DFT results

[r²SCAN+D4] (110) 3C-SiC surface, d_slab = 15.4 Å, hydrogen termination (remark: doubtful: it includes the strain energy of another functional's geometry): surface formation energy with respect to the bulk and H2 molecules = 0.117 J/m2
[DFT-PBEsol] (100) orthorhombic Si3GeSn2 surface (space group Imm2, #44), d_slab = 8.2 Å, hydrogen termination: surface formation energy with respect to the bulk and H2 molecules = 0.165 J/m2
[DFT-PBEsol] (111) α-Sn surface (space group Fd-3m, #227), d_slab = 15.1 Å, hydrogen termination: surface formation energy with respect to the bulk and H2 molecules = 0.397 J/m2
[DFT (LDA)] SnSi2 (space group I-4m2), (100) surface, 6.2 Å film, hydrogen-capped (remark: doubtful: it includes the strain energy of another functional's geometry): surface formation energy with respect to the bulk and H2 molecules = 0.105 J/m2
[PET-MAD-S 1.6 (machine-learned potential)] Ge2Si (space group I-4m2), (100) surface, 6.0 Å film, hydrogen-capped: surface formation energy with respect to the bulk and H2 molecules = 0.359 J/m2
[DFT-r2SCAN] (11-20) hexagonal-diamond Ge surface, d_slab = 12.0 Å, hydrogen termination (remark: doubtful: it includes the strain energy of another functional's geometry): surface formation energy with respect to the bulk and H2 molecules = 0.358 J/m2
[DFT (LDA)] SiGe (space group R-3m), (11-20) surface, 6.0 Å film, hydrogen-capped (remark: doubtful: it includes the strain energy of another functional's geometry): surface formation energy with respect to the bulk and H2 molecules = 0.104 J/m2
[PET-MAD-S 1.6 (machine-learned potential)] (010) orthorhombic Ge5Si surface (space group Imm2, #44), d_slab = 6.1 Å, hydrogen termination: surface formation energy with respect to the bulk and H2 molecules = 0.436 J/m2